| Formula | Symmetry | Case | Functional | Remark | Result | experiment |
|---|---|---|---|---|---|---|
| 2H-SnS2 | P-3m1 | +1.5% shear strain between [11-20] and [1-100] | PBE0 | - | theoretical minimum direct band gap 3.166 eV | unstrained SnS2 (CdI2 type, P-3m1): smallest direct gap 2.88 eV (single crystal, forbidden direct transitions, optical absorption) |
| trigonal Cd3 Mg1 Se3 Te1 | P3m1 | +1.5% uniaxial strain along [11-20] | GLLB-SC | - | hole effective mass mh* harmonically averaged over directions 0.460 m_0 | - |
| Ba2ZrTaO6 | P4/mmm | +1% uniaxial strain along [100] | GGA-PBE | - | mean atomic volume 14.7 Å3/atom | - |
| trigonal Se6 Sn1 Ta1 Zr1 | P3m1 | at 4 GPa | r²SCAN | - | DOS within ~0.2 eV of EF 0.264 states/eV per atom | - |
| orthorhombic C2 Ge2 Pb1 Si3 | Pmm2 | - | GGA-PBE | - | DOS within ~0.2 eV of EF 0.190 states/eV per atom | - |
| rhombohedral Al1 Bi2 Co1 O6 | R3 | - | MACE-MPA-0 (machine-learned potential) | - | polycrystalline shear modulus in the Voigt-Reuss-Hill approximation 43.24 GPa; E_VRH 112.2 GPa; elastic constant C11 198.4 GPa; elastic constant C12 103.1 GPa; elastic constant C13 34.24 GPa; elastic constant C33 131.4 GPa | - |
| monoclinic Hf1 O4 Zr1 | Pc | +1% biaxial strain in the (001) plane, other dimensions held | r²SCAN | - | theoretical minimum direct band gap 4.671 eV | - |
| cubic Bi1 Fe1 O6 Sn1 Sr1 | F-43m | - | CHGNet 0.3.0 (machine-learned potential) | not the ground state | mean atomic volume 13.8 Å3/atom | - |
| rhombohedral BiAlO3 | R3c | - | vdW-DF2 | - | hole effective mass mh* harmonically averaged over directions 1.549 m_0 | - |
| hexagonal Ba3 Fe1 N3 | P63/m | - | SCAN | - | largest on-site spin moment 1.705 Bohr magnetons | - |
| zircon-type BiVO4 | - | +2.4% biaxial strain in the (001) plane | MACE-MPA-0 (machine-learned potential) | - | strain energy 7.734 meV per atom; mean in-plane stress σ∥ (positive = tensile) 3.211 GPa | - |
| orthorhombic Ge2 Si2 W1 Zr1 | Amm2 | - | GGA-PBE | - | ρ_calc 8.304 g cm⁻³; average distance from each atom to its closest neighbor 2.736 Å; a 9.481 Å; length of lattice vector b 4.768 Å; c lattice constant 8.431 Å; average Zr-site bond length (10 nearest neighbors) 2.772 Å | - |